compound  space group  functional  formation energy [eV/atom]
InSnS2Br  P21/m  r2SCAN+rVV10  -0.69